Calculated properties

Q: What does r²SCAN on r²SCAN+rVV10 geometries give for an Al vacancy at the 180° domain wall on (11-20) in wurtzite AlN (a-plane (armchair) inversion domain boundary, q = -3, one defect in every 107 Å² of boundary, no bowing during motion) (remark: not checked against measurements; uncorrected for its images' field, which can attract the wall)?
A: The energy barrier for the domain wall to step through the defect in the easier direction is 1.278 eV, the ΔE‡ of the domain-wall step through the defect, harder direction is 1.278 eV, the overall DW propagation barrier across the defect site (easier direction) is 2.450 eV and the highest overall energy barrier for domain-wall motion past the defect in the harder direction is 2.451 eV.

Q: What does r²SCAN on r²SCAN+rVV10 geometries give for Zr substituting for Hf at the 180° domain wall on (010) in ferroelectric orthorhombic (Pca2_1) Hf0.5Zr0.5O2 (with the tetragonal pattern reversed and the polar layers in register, which is locally Pbca, cations ordered in planes that alternate along c, at +1% biaxial strain across the polar axis, charge 0, defect at (0, 0, 0) of the non-polar parent's cell, one defect per 53 Å² of wall, wall moving with oxygen crossing the cation plane) (remark: not checked against measurements)?
A: The energy barrier for the domain wall to step through the defect in the easier direction is 0.820 eV, the ΔE‡ of the domain-wall step through the defect, harder direction is 0.826 eV, the overall DW propagation barrier across the defect site (easier direction) is 0.824 eV, the highest overall energy barrier for domain-wall motion past the defect in the harder direction is 0.826 eV and the activation energy for motion of an equal area of pristine domain wall is 0.820 eV.